| Crystal | Space group | System | Functional | Electron effective mass m* [mₑ] | observed |
|---|---|---|---|---|---|
| cubic cadmium(II) telluride | - | - | r²SCAN+D3(BJ) | 0.09 | electron mass 0.11 m_e (density-of-states) |
| Zn3CdTeSe3 | #160 | - | DFT (PBEsol) | 0.08 | - |
| Mg2BrCl3 | #8 | - | RPBE+D3 | 0.44 | - |
| W2MoS5Se | #8 | two-dimensional crystal, 1-layer slab | r²SCAN+D3(BJ) | 0.38 | - |